Simulation summary

With DFT (r2SCAN), we obtain for L12 Fe3Ga (biaxially strained by +2% in the (001) plane) (remark: without LO-TO splitting) a highest phonon wavenumber at q = 0 (without LO–TO splitting) of 310 cm^-1.

With MACE-MPA-0 (machine-learned potential), we obtain for Ga2AlB2N5 (space group Cm) a modulus of rigidity (Hill average) of 120.6 GPa, a Young's modulus (Voigt–Reuss–Hill average) of 304.4 GPa, a Poisson's ratio νH in the Hill approximation of 0.262, a HV (empirical estimate) of 18.21 GPa, a speed of sound (longitudinal, polycrystalline) of 8.796 km/s and an aggregate shear-wave velocity VS of 4.998 km/s.